When the reaction Ru(EtCp)2 → C14H17Ru* + H* (by C-H scission; Ru(EtCp)2 = bis(ethylcyclopentadienyl)ruthenium) at a full inhibitor layer of hexafluoroacetylacetone (enol) (bound by Hhfac → C5HO2F6* + ½ H2; 2.5 per nm²), less one molecule per cell, on bare ruthenium(0001) (1.57 nm² surface unit cell) is calculated with optB88-vdW//r2SCAN+rVV10 (remark: not checked against measurements), the ΔE‡ relative to the separated reactants is -1.05 eV, the activation barrier from the adsorbed state is 0.26 eV, the change in transition-state energy due to the inhibitor (inhibited − uninhibited, most favorable site on each) is 0.62 eV and the reaction energy to the adsorbed products, relative to the separated reactants is -1.42 eV.

When a Mo adatom on Au(111) is calculated with r2SCAN+rVV10, the energy change when the adatom swaps with a surface atom is -1.250 eV.

We ran r2SCAN on r2SCAN+rVV10 geometries on the reaction Na-O + H2O → Na-OH + H-O of one molecule with one Na-O bond in glassy Na₂Si₂O₅ (for the bond with the lowest-energy transition state found) (remark: barely checked against measurements; a learned potential made the glass; probably about 0.2 eV too low, to judge by coupled cluster on molecules; the search is unsure in glasses with a metal; not counting bonds whose product is barely a minimum) and found that its activation energy E_a from the lowest-energy pre-reaction state at the bond is 0.53 eV.

We ran RPBE on C (space group #227) (compression ∥ [100], all other σ_ij = 0) and found that its compressive Cauchy stress at a compressive strain of 0.8% is 8.08 GPa, its compressive Cauchy stress at a compressive strain of 2% is 20.4 GPa, its compressive Cauchy stress at a compressive strain of 4% is 41.2 GPa, its compressive Cauchy stress at a compressive strain of 6% is 62.3 GPa, its compressive Cauchy stress at a compressive strain of 8% is 83.5 GPa and its compressive Cauchy stress at a compressive strain of 10% is 104.5 GPa.

We ran r2SCAN+rVV10 on Mo(C6H6)2 adsorbed on a full inhibitor layer of aniline (bound by aniline → C6H6N* + ½ H2; 4.5 per nm²) on bare TiN(100) (1.78 nm² cell) (remark: not checked against measurements; a structure isn't fully relaxed) and found that its molecular E_ads, negative for exothermic adsorption is -0.61 eV.

When the reaction Ru(tmm)(CO)3 → Ru(CO)3* + tmm* (Ru(tmm)(CO)3 = tricarbonyl(trimethylenemethane)ruthenium) at a full inhibitor layer of bis(dimethylamino)dimethylsilane (bound by SiMe2(NMe2)2 → SiC4H12N* + C2H6N*; 1.3 per nm²), less one molecule per cell, on clean C54-TiSi₂(001) surface (lateral cell area 1.57 nm², under 10 Pa of gas) is calculated with transition-state theory on r2SCAN+rVV10 (remark: not checked against measurements; an upper limit; the slab has a lower form; with estimated vibrations), the log10 of the reaction probability per impingement at T = 250 °C is 0.0.

When the Ruddlesden-Popper phase Sr₄Ti₃O₁₀ ((001) film clamped to the lattice of SrRuO3, space group Cmc21, the ideal Ruddlesden-Popper cell's axes a ≤ b) is calculated with DFT-PBEsol (remark: the same calculation in PBEsol on the r2SCAN+rVV10 structure missed its lab check; its symmetry isn't settled), the electronic dielectric constant along a is 5.73, the high-frequency relative permittivity ε_∞ in the b direction is 5.73 and the high-frequency dielectric constant along c is 5.52.

We ran DFT (r2SCAN) on a defect pair of C at the O position and interstitial H (C_{O}–Hᵢ) in monoclinic HfO₂ (space group #14) (O site type: 3 × Hf at mean 2.08 Å, spin polarization 1 μB at q = +2 and 0 μB at q = +1) (remark: it has rearranged away from the named sites; one charge is never the lowest (negative U)) and found that its total mass-weighted distortion ΔQ (+2/+1) is 2.35 amu^½ Å and its largest atom displacement on changing charge state, +2/+1 is 0.22 Å.

When the dissociation of adsorbed Al(CH₃)I into adsorbed AlI and CH₃ on the Al-terminated Al₃Ta(110) surface is calculated with optB88-vdW//rev-vdW-DF2 (remark: the same calculation in rev-vdW-DF2 missed its lab check; the saddle has no imaginary mode on a rigid slab; the surface itself rearranges), the activation energy from the adsorbed reactant is 0.81 eV.

We ran HSE06 on r2SCAN geometries on an O atom (bonded to 1 Ga and 3 Zn; 3.07 Å from the defect) at an O vacancy (charge +2; the missing O was bonded to 1 In, 1 Ga and 2 Zn; nearest metals In at 2.2 Å, Ga at 2.4 Å, Zn at 2.4 Å, Zn at 2.5 Å and In at 3.6 Å) in amorphous phase of InGaZnO₄ (270 K/ps quench) (remark: such values missed their lab check; a learned potential made the glass; the sign means little, as η is near 1) and found that its NQCC C_Q for ¹⁷O is -3.18 MHz.

When wurtzite AlN alloyed with Er at 33.3% of the cation sites (zero external stress, random alloy modelled by one Al₃₂Er₁₆N₄₈ SQS) is calculated with DFT (LDA) (remark: not checked against measurements), the cell length a is 3.311 Å and the cell parameter c is 5.096 Å.

We ran rev-vdW-DF2//r2SCAN+rVV10 on (2,4-dimethylpentadienyl)(ethylcyclopentadienyl)ruthenium adsorbed on a full inhibitor layer of bis(dimethylamino)dimethylsilane (bound by SiMe2(NMe2)2 + H* → SiC4H12N* + C2H7N; 0.7 per nm²) on methylated a-SiO₂ (SiOCH model) with 2.8 Si-CH₃ and 1.4 OH per nm² (1.45 nm² surface unit cell) (remark: not checked against measurements; one patch of a glass that a learned potential made; the slab may have a lower form) and found that its molecular E_ads, negative for exothermic adsorption is -0.66 eV.

We ran r2SCAN+rVV10 on wurtzite ZnO alloyed with Be at 25% of the cation sites ((0001) epitaxial film, -1% biaxial strain, alloy modeled by one Zn₃₆Be₁₂O₄₈ SQS) and found that its mean atomic charge of Zn from Bader analysis is 1.28 e, its mean atomic charge of Be from Bader analysis is 1.76 e and its mean atomic charge of O from Bader analysis is -1.40 e.

When the gas-phase reaction Bi(NHtBu)3 → Bi(NH2)(NHtBu)2 + Me2C=CH2 is calculated with ωB97M-V//PBE0-D3(BJ) (remark: not checked against measurements), the molar enthalpy of reaction, Δ_rH_m, at 298 K is 67.0 kJ mol⁻¹, the free energy change ΔG for the reaction at 298 K, 1 bar is 8 kJ mol⁻¹, the free energy change ΔG for the reaction at 500 K, 1 bar is -35 kJ mol⁻¹ and the free energy change ΔG for the reaction at 700 K, 1 bar is -78 kJ mol⁻¹.

When the etch step *NiCl + *Cl → NiCl2(g) (the Ni is an adatom, and takes Cl from the terrace) on Cl-covered NiAl(110) (1.1 Cl/nm² on the terrace) (surface unit cell of 0.92 nm²) is calculated with r2SCAN+rVV10 (remark: the saddle may be that of another motion), the Bader charge of the reacting Cl atom at the transition state is -0.79 e.

We ran optB88-vdW//rev-vdW-DF2 on the reaction MoH(Cp)* → MoH* + (Cp)* on Mo(321) (remark: this method puts whole depositions too far uphill) and found that its energy change of the surface reaction, each species adsorbed on its own is -0.32 eV.